DFT results

Na₂PdAs₂ [Cmcm, no. 63] by r2SCAN meta-GGA → density 4.40 g/cm³, cohesive energy 2.93 eV/atom
Lu4N3 [Pm-3m] by r2SCAN meta-GGA → density 11.61 g/cm³, energy above competing phases 115 meV/atom, cohesive energy 6.18 eV/atom, states at Fermi level 0.38 per eV per atom
Ca₂Y₃Ge₃ [P6₃/mcm, no. 193] by r2SCAN meta-GGA → density 4.53 g/cm³, energy above competing phases 26 meV/atom, cohesive energy 4.37 eV/atom, states at Fermi level 0.11 per eV per atom
MgSc₂Te₂Br₄ [C2/m, no. 12] by r2SCAN+rVV10 → density 4.32 g/cm³, energy above competing phases 38 meV/atom, cohesive energy 4.00 eV/atom
Li₃TlSe [I4/mmm, no. 139] by DFT (PBE) → density 5.01 g/cm³, energy above competing phases 82 meV/atom, cohesive energy 2.66 eV/atom, states at Fermi level 0.10 per eV per atom
NaNbO2F2 [Pc] by r2SCAN meta-GGA → density 3.88 g/cm³, cohesive energy 5.55 eV/atom
La₂ThO₄F₂ [P3̄m1, no. 164] by r2SCAN meta-GGA → density 7.28 g/cm³, energy above competing phases 6 meV/atom, cohesive energy 7.16 eV/atom
Pd₂ZrTe₂ [I4̄2d, no. 122] by r2SCAN+rVV10 → density 7.55 g/cm³, energy above competing phases 33 meV/atom, cohesive energy 4.72 eV/atom
stannous chlorophosphate [Ama2, no. 40] by r2SCAN meta-GGA → density 4.28 g/cm³, energy above competing phases -9 meV/atom, cohesive energy 4.66 eV/atom
Ti₂TcCu [Fm3̄m, no. 225] by r2SCAN+rVV10 → density 7.43 g/cm³, cohesive energy 5.49 eV/atom, states at Fermi level 0.974 per eV per atom
MgBe₃Ge₂O₈ [P3, no. 143] by r2SCAN+rVV10 → density 2.75 g/cm³, energy above competing phases 211 meV/atom, cohesive energy 5.52 eV/atom
Hf2GeSiTe2 [P-4m2] by r2SCAN+rVV10 → density 8.77 g/cm³, energy above competing phases 4 meV/atom, cohesive energy 5.33 eV/atom, states at Fermi level 0.20 per eV per atom
Ge₂SeI₂ [R3̄m, no. 166] by r2SCAN+D4 → density 5.30 g/cm³
LiCaVO₄ [Imma, no. 74] by r2SCAN meta-GGA → density 3.19 g/cm³, energy above competing phases 66 meV/atom, cohesive energy 5.63 eV/atom
TlNbOCl₄ [C2, no. 5] by r2SCAN+rVV10 → density 4.53 g/cm³, energy above competing phases -9 meV/atom, cohesive energy 4.26 eV/atom
Ra₃Sr [Pm3̄m, no. 221] by r2SCAN meta-GGA → density 4.52 g/cm³, cohesive energy 1.51 eV/atom
Cs₂NaSbCl₆ double perovskite [Fm3̄m, no. 225] by r2SCAN+rVV10 → density 3.40 g/cm³, energy above competing phases -4 meV/atom, cohesive energy 3.20 eV/atom
SrTl₄ [I4/mmm, no. 139] by r2SCAN meta-GGA → density 9.72 g/cm³, energy above competing phases 69 meV/atom, cohesive energy 2.22 eV/atom, states at Fermi level 0.46 per eV per atom
BaPd₂P₂ [I4/mmm, no. 139] by r2SCAN meta-GGA → density 6.49 g/cm³, energy above competing phases 67 meV/atom, cohesive energy 4.24 eV/atom, states at Fermi level 0.62 per eV per atom
lithium zinc thiophosphate [I4̄, no. 82] by r2SCAN+rVV10 → density 2.63 g/cm³, energy above competing phases -2 meV/atom, cohesive energy 3.52 eV/atom
LaHCl [R-3m] by r2SCAN+rVV10 → density 4.36 g/cm³, energy above competing phases -29 meV/atom, states at Fermi level 0.15 per eV per atom
Na₂MgP [P4/nmm, no. 129] by r2SCAN+rVV10 → density 1.68 g/cm³, energy above competing phases 47 meV/atom, cohesive energy 2.43 eV/atom, states at Fermi level 0.12 per eV per atom
YVO4 [I41/amd] by r2SCAN meta-GGA → density 4.24 g/cm³, energy above competing phases -200 meV/atom, cohesive energy 6.65 eV/atom; vs experiment: density 4.23 g/cm³ (single crystal, 300 K)
CeYbN₂ [R3̄m, no. 166] by r2SCAN meta-GGA → density 9.36 g/cm³, energy above competing phases 7 meV/atom, cohesive energy 5.57 eV/atom, states at Fermi level 0.97 per eV per atom